{"formula": "SnS, doped with 10^18 cm⁻³ Na, grown at 500 °C with anion share 1 and 10^−2.5 bar of hydrogen, annealed at 275 °C", "xc": "HSE (33% exact exchange) defect energies in mass action", "remark": "hydrogen from H2 or its compound with the anion, whichever gives it the lower chemical potential", "log10 of the holes per cm³": 19.14, "log10 of the compensating charge per cm³": 13.53, "supersaturation [eV]": -0.384}